First-principles data

When neutral Vac(C) in orthorhombic W4TiCN4 in Amm2 (supercell of 50 atoms) is calculated with r2SCAN, the mean outward shift of the defect site's first shell of neighbours is 0.037 Å and the largest shift of a host atom is 0.048 Å.
When neutral Nb(Mo) in tetragonal Mo2W5Nb in I4/mmm (supercell of 32 atoms) is calculated with r2SCAN, the mean outward shift of the defect site's first shell of neighbours is 0.019 Å and the largest shift of a host atom is 0.019 Å.
We ran MVS on monoclinic ZnMg2Te3(010) in Cc (thickness t = 20.1 Å) and found that its electron affinity is 3.12 eV.
We ran HSE06 on TiTaWRu in P4mm and found that its density of states within about 0.2 eV of the Fermi level is 0.426 states/eV per atom and its mean Fermi velocity is 5.844 10⁵ m/s.
When orthorhombic Au3Pd in Pmm2 is calculated with PBEsol, the density of states within about 0.4 eV of the Fermi level is 0.385 states/eV per atom.
When an atomically thin sheet of monoclinic In2Te5 in C2/m (3L) is calculated with mTASK, the ionization potential is 5.01 eV.
We ran SOGGA on a neutral Sn vacancy in Sc6Sn2O in Fm-3m (36-atom cell, from the pure elements) (remark: doubtful: it includes the strain energy of another functional's geometry) and found that its formation energy is 4.02 eV.
When an atomically thin sheet of monoclinic InSe2 in C2/m (1 ML) is calculated with LDA, the ionization potential is 5.55 eV.